| crystal | functional | remark | result |
|---|---|---|---|
| non-crystalline 39.1In2O3-49.6SnO2-11.3Ga2O3 (mol%) | r²SCAN | a learned potential made the glass | static dielectric constant 15.1 |
| non-crystalline Si0.53Mg0.39B0.08O1.241N0.219 | r2SCAN with HSE06's shift | a learned potential made the glass | calculated Tauc gap 5.88 eV; refractive index at 633 nm 1.638 |
| non-crystalline 58.8HfO2-19Nb2O5-11.8La2O3-10.5SiO2 (mol%) | r2SCAN with HSE06's shift | a learned potential made the glass | calculated Tauc gap 4.44 eV; refractive index at 633 nm 2.073 |
| non-crystalline Si0.66Al0.22B0.12O1.377N0.302 | r2SCAN+rVV10 | a learned potential made the glass | density 2.497 g/cm³; Young's modulus 99.5 GPa; mean coordination of the cations 3.89; mean bond length 1.656 Å; formation energy -2.54 eV/atom |
| amorphous Zr69Ta31 oxide | r2SCAN+rVV10 | a learned potential made the glass | density 6.336 g/cm³; Young's modulus 119 GPa; mean coordination of the cations 6.30; mean bond length 2.091 Å; formation energy -3.44 eV/atom |
| non-crystalline 66ZnO-19SiO2-15WO3 (mol%) | r2SCAN with HSE06's shift | a learned potential made the glass | refractive index at 633 nm 1.870 |
| amorphous Ti52La28Al20 oxide | r2SCAN with HSE06's shift | a learned potential made the glass | calculated Tauc gap 4.46 eV; refractive index at 633 nm 2.121 |
| non-crystalline 31Ta2O5-24La2O3-45HfO2 (mol%) | r2SCAN+rVV10 | a learned potential made the glass | density 7.900 g/cm³; Young's modulus 108 GPa; mean coordination of the cations 6.50; mean bond length 2.208 Å; formation energy -3.49 eV/atom |
| amorphous La60Hf23Sc17 oxynitride with 50% N | r2SCAN with HSE06's shift | a learned potential made the glass | calculated Tauc gap 2.91 eV; refractive index at 633 nm 2.426 |
| amorphous Hf94Si6 oxide | r2SCAN with HSE06's shift | a learned potential made the glass | calculated Tauc gap 5.54 eV; refractive index at 633 nm 2.052 |
| a-Co80Zr20 | r²SCAN | a learned potential made the glass | density 8.307 g/cm³; mean coordination 12.5; mean bond length 2.655 Å; formation energy -0.0304 eV/atom |
| non-crystalline 55In2O3-23.3ZnO-21.7MgO (mol%) | r2SCAN with HSE06's shift | a learned potential made the glass | refractive index at 633 nm 2.102 |